DFT results

Calculations on w-Al0.67Sc0.33N:La with La at 12.5% of cation sites (zero pressure, one Al26Sc16La6N48 SQS) with DFT-r2SCAN (remark: the same calculation in r2SCAN+rVV10 missed its lab check) yield a square of the thickness-mode electromechanical coupling factor kt of 13.3 %.
Calculations on cation-deficient wurtzite GaN with 4.17% of cation sites vacant to compensate O on 12.5% of anion sites (fully relaxed Ga46N42O6 supercell) with DFT-HSE06 (remark: not checked against measurements) yield a square of the thickness-mode electromechanical coupling factor kt of 1.8 %.
With DFT-r2SCAN, we obtain for AlN (wurtzite), Zn content 16.7% and Hf content 16.7% of cation sites ((0001) layer biaxially strained by +2%, one Al32Zn8Hf8N48 quasirandom cell, no configurational averaging) (remark: the same calculation in r2SCAN+rVV10 missed its lab check) a square of the thickness-mode electromechanical coupling factor kt of 20.1 %.
Calculations on AlN (wurtzite), Ca content 12.5% and Zr content 12.5% of cation sites (zero pressure, one Al36Ca6Zr6N48 SQS) with DFT (LDA) (remark: the same calculation in r2SCAN+rVV10 missed its lab check) yield a square of the thickness-mode electromechanical coupling factor kt of 16.5 %.
Calculations on w-GaN:Lu with Lu at 16.7% of cation sites ((0001) layer biaxially strained by -2%, one Ga40Lu8N48 quasirandom cell, no configurational averaging) with r²SCAN+rVV10 (remark: not checked against measurements) yield a square of the thickness-mode electromechanical coupling factor kt of 1.9 %.
With DFT (LDA), we obtain for w-AlN:Nd with Nd at 16.7% of cation sites (zero pressure, one Al40Nd8N48 SQS) (remark: the same calculation in r2SCAN+rVV10 missed its lab check) a square of the thickness-mode electromechanical coupling factor kt of 6.5 %.
With r²SCAN+rVV10, we obtain for Si-doped wurtzite Al0.67Sc0.33N with Si on 18.8% of cation sites and charge-compensating vacancies on 6.25% of cation sites (zero pressure, one Al20Sc16Si9N48 SQS) (remark: this method missed its lab check) a square of the thickness-mode electromechanical coupling factor kt of 20.5 %.
Calculations on Al0.75Sc0.25N (wurtzite), Mg content 2.08% and Zr content 2.08% of cation sites (zero pressure, one Al34Sc12ZrMgN48 SQS) with DFT (LDA) (remark: the same calculation in r2SCAN+rVV10 missed its lab check) yield a square of the thickness-mode electromechanical coupling factor kt of 20.0 %.